First-principles data

crystal & symmetry & case & functional & remark & energy per atom referenced to the P3m1-ordered phase with 20% unlike pairs [meV atom⁻¹] \\
\hline
TaMoSi$_2$C$_4$ & P3m1, #156 & 10% unlike-species pairs, P3m1 ordering & optB88-vdW & doubtful: it includes the strain energy of another functional's geometry & 11.14 \\
NbMo2SiC4 & P3m1 & P3m1 order with 10% unlike pairs & hybrid DFT (HSE06) & doubtful: it includes the strain energy of another functional's geometry & 10.98 \\
Hf$_2$ZrSiC$_4$ & P3m1, #156 & 10% unlike-species pairs, P3m1 ordering & rSCAN & doubtful: it includes the strain energy of another functional's geometry & 0.517 \\
W$_2$MoSiC$_4$ & P3m1, #156 & 40% unlike-species pairs, P3m1 ordering & hybrid DFT (HSE06) & doubtful: it includes the strain energy of another functional's geometry & 4.511 \\
ordered Mg$_{0.5}$Cd$_{0.25}$Zn$_{0.25}$S & P3m1, #156 & 40% unlike-species pairs, P3m1 ordering & PET-OMAD-S (machine-learned potential) & - & 0.713 \\
HfWSi$_2$C$_4$ & P3m1, #156 & 40% unlike-species pairs, P3m1 ordering & hybrid DFT (HSE06) & doubtful: it includes the strain energy of another functional's geometry & 86.09 \\